DFT results

## bare Mo(110), reaction HfCl4 → HfCl3* + Cl* at a full inhibitor layer of pyridine (bound by pyridine → C5H4N* + ½ H2; 4.6 per nm²), 1.54 nm² cell, gas at 10 Pa
transition-state theory on optB88-vdW//r2SCAN+rVV10 results
remark: not checked against measurements; with estimated vibrations
Arrhenius activation energy of the reaction from the adsorbed state at 250 °C: 1.33 eV
base-10 logarithm of the unimolecular rate constant from the adsorbed state in s⁻¹ at 250 °C: 0.3
log10(forward TOF / s⁻¹) at 250 °C, without the back reaction: -9.1